Computed values

Be1 N2 W1 (space group P63mc)
functional: r2SCAN+rVV10
net spin moment: 0.0 μB/atom

La6IrO12 (space group R-3)
functional: r2SCAN
net spin moment: 0.0 μB/atom

H1 La1 Sn1 Zn1 (space group P3m1)
functional: HSE06
net spin moment: 0.0 μB/atom

ScHS (space group P63/mmc)
functional: r2SCAN
net spin moment: 0.0 μB/atom